First-principles data

According to LAK + Boltzmann transport with a constant mean free path, Nb₅Ge₃B (P6₃/mcm) (crystal structure from r2SCAN) (remark: the same calculation in r2SCAN missed its lab check; a component's sign depends on the scattering that is assumed) has an initial slope dρ_H/dB of the ordinary Hall resistivity for B ∥ a at 295 K (negative if electron-like) of -1.38 ×10⁻¹⁰ m³/C, an ordinary weak-field Hall coefficient at 295 K with the field along the c axis (negative for electron-like carriers) of 1.77 ×10⁻¹⁰ m³/C and an ordinary ⟨RH⟩ (295 K, B → 0, orientation average) of -0.327 ×10⁻¹⁰ m³/C.
According to r2SCAN + SOC + Boltzmann transport with a constant mean free path, WAl4 (Cm) (r2SCAN structure, axes c < a < b) (remark: the same calculation in r2SCAN missed its lab check; the mean Hall coefficient's sign depends on the scattering that is assumed; so anisotropic that a polycrystal's value can lie far from the mean) has an ordinary ⟨RH⟩ (295 K, B → 0, orientation average) of 3.09 ×10⁻¹⁰ m³/C.
According to r2SCAN + Boltzmann transport with electron-phonon scattering, Zr₂Cd (I4/mmm) (remark: this method missed its lab check on Hall coefficients for a constant mean free path) has an initial slope dρ_H/dB of the ordinary Hall resistivity for B ∥ a at 295 K (negative if electron-like) of 9.54 ×10⁻¹⁰ m³/C, an ordinary weak-field Hall coefficient at 295 K with the field along the c axis (negative for electron-like carriers) of 0.304 ×10⁻¹⁰ m³/C, an ordinary ⟨RH⟩ (295 K, B → 0, orientation average) of 6.46 ×10⁻¹⁰ m³/C and a phonon-limited Hall mobility at 295 K from direction-averaged transport coefficients of 16 cm² V⁻¹ s⁻¹.
At the r2SCAN + SOC + Boltzmann transport with a constant relaxation time level, Ba₂Mg₁₇ (R3̄m) (crystal structure from r2SCAN) (remark: the same calculation in r2SCAN missed its lab check on Hall coefficients for a constant mean free path) shows an initial slope dρ_H/dB of the ordinary Hall resistivity for B ∥ a at 295 K (negative if electron-like) of 1.58 ×10⁻¹⁰ m³/C, an ordinary weak-field Hall coefficient at 295 K with the field along the c axis (negative for electron-like carriers) of 6.40 ×10⁻¹⁰ m³/C and an ordinary ⟨RH⟩ (295 K, B → 0, orientation average) of 3.19 ×10⁻¹⁰ m³/C.